First-principles data

compound & space group & case & theory & remark & result \\
\hline
β-gallium oxide & C2/m & K dopant on a Ga site (K$_{\mathrm{Ga}}$), charge -2, on the Ga site with 6 O at 1.94 to 2.07 Å, atom: Ga with 4 O at 1.76 to 1.87 Å, 3.4 Å from the defect & HSE06 ΔSCF on r2SCAN geometries & such values missed their lab check, which had only other elements & core-level Ga 2p binding-energy shift (relative to the same site in the perfect crystal) -0.92 eV; core-level Ga 2p binding-energy shift (relative to the mean over Ga's sites in the perfect crystal) -0.87 eV \\
amorphous indium-gallium oxide (1:2 In:Ga) & - & Ga atom (neighbours O at 1.78, 1.90 and 1.97 Å; H at 1.54 Å; nearest metal Ga at 2.94 Å; 1.54 Å from the defect) at an O vacancy with one H 4.3 Å away (charge +1; as H on metal; the missing O was bonded to 1 In and 2 Ga; the metals nearest to the vacant site are Ga at 1.9 Å, In at 2.0 Å, Ga at 2.3 Å, In at 2.9 Å and Ga at 3.5 Å) & r2SCAN ΔSCF & not checked against measurements; a learned potential made the glass; without the cell's charged background, about 0.2 eV higher per unit of positive charge & core-level Ga 2p binding-energy shift (relative to its element's mean in the defect-free film) -0.02 eV \\